Calculated properties

We ran r2SCAN+rVV10 on CrSe$_{3}$ (space group P2$_{1}$/c) and found that its ⟨q$_{Bader}$⟩(Cr) is 1.22 e and its ⟨q$_{Bader}$⟩(Se) is -0.41 e.

We ran HSE06 on ordered Ba$_{0.2}$Sr$_{0.8}$S (space group Immm) and found that its calculated smallest direct band-gap energy E$_{g}$,dir is 3.47 eV and its calculated band gap with SOC is 3.29 eV.

When La$_{2}$SbN (space group P4/nmm) is calculated with r2SCAN+rVV10, the color coordinate L* is 66, the CIELAB a* is -1, the CIE 1976 b* coordinate is 0.00 and the chroma (C*$_{ab}$) is 1.

We ran r2SCAN+U on Li4FeGeO6 (space group C2) and found that its electron effective mass at 12° from [10$\bar{1}$] is 4.4 m_e, its electron mass parallel to the b-axis is 6.0 m_e and its electron effective mass at 13° from [101] is 7.4 m_e.

When CuPd$_{4}$Ca$_{2}$Sb$_{3}$ (space group P$\bar{4}$m2) is calculated with r²SCAN, the spectral width of the hyperbolic regime is 0.00 eV and the mean ε2 over 800–2500 nm (interband only, no Drude term) is 28.

When In$_{2}$CuAgS$_{4}$ (space group I$\bar{4}$) is calculated with r²SCAN, the B$_{0}$ is 66 GPa.

We ran HSE06 on CrAgI$_{4}$ (space group C2/m) and found that its calculated band gap is 0.7 eV.

We ran r²SCAN on Cu$_{2}$Co$_{2}$Ca$_{3}$As$_{4}$ (space group P$\bar{3}$m1) and found that its free-carrier plasma frequency is 2.04 eV, its √⟨v_F²⟩ is 2.98 ×10⁵ m/s, its ρ$_{0}$ × λ is 39.7 ×10⁻¹⁶ Ω m², its lowest plasma frequency ω$_{p}$ is 0.30 eV, its largest intraband plasma frequency is 2.49 eV and its resistivity–mean free path product along the best axis is 26.8 ×10⁻¹⁶ Ω m².